Simulation summary

ωB97X-D3(BJ) gives the reactant complex of the gas-phase protolysis Al(CH3CH(CH3)O)(CH3)2 + CH3OH → Al(CH3O)(CH3)2 + CH3CH(CH3)OH (singlet) a H–O distance (bond formed in the reaction) of 2.04 Å and a MBO of the H–O bond that forms in the reaction of 0.04.